Calculated properties

MACE-MPA-0 (machine-learned potential) run on Ti2Mg3Al3 (Pmmm) finished: atomic volume = 17.6 Å3/atom
r2SCAN run on HfZrO4 (Cmmm) (remark: doubtful) finished: effective mass of electrons = 0.88 mₑ
HSE06 run on Mg4Zn3CdSe8 (C2) finished: density ρ = 4.242 g/cm^3, ⟨d_NN⟩ = 2.508 Å, length of lattice vector a = 8.315 Å, unit-cell parameter b = 11.74 Å, lattice parameter c = 8.320 Å, interaxial angle β in the conventional cell = 90.00 °
LDA run on PtWSe4 (R-3m) finished: mean density of states in a window of roughly ±0.2 eV centred on E_F = 0.235 states/eV per atom
PBEsol run on CdZn2Te3 (P3m1) finished: density ρ = 5.773 g/cm^3, ⟨d_NN⟩ = 2.657 Å, length of lattice vector a = 4.386 Å, lattice parameter c = 10.81 Å, Te-site bond length averaged over the 4 nearest neighbours = 2.693 Å
r2SCAN run on TaCoCu4 (F-43m) finished: atomic volume = 12.2 Å3/atom
PBEsol run on stannic oxide (SnO2) (Ama2) (remark: doubtful) finished: hole effective mass (harmonic mean over directions) = 7.119 mₑ
LDA run on SrPdCl6 (R-3) finished: lowest optical phonon frequency at Γ (imaginary shown as negative) = 72.86 cm-1
MACE-MPA-0 (machine-learned potential) run on Ge3Si8C (P3m1) finished: atomic volume = 19.4 Å3/atom
PBEsol+DMFT run on Mn12Si5 (R32) finished: largest paramagnetic-state d-shell local moment at long times = 1.572 Bohr magnetons, instantaneous d-shell moment (maximum over sites) = 2.450 Bohr magnetons, mass enhancement m*/m = 3.264
revTPSS run on SrHgAs (P-6m2), keeping the SrAuAs lattice finished: mean density of states in a window of roughly ±0.2 eV centred on E_F = 0.539 states/eV per atom, mean magnitude of the group velocity on the Fermi surface = 5.464 10⁵ m/s
LDA run on La3In2Ga (P-3m1), under biaxial strain of +0.8% in the (11-20) plane finished: mean density of states in a window of roughly ±0.2 eV centred on E_F = 0.593 states/eV per atom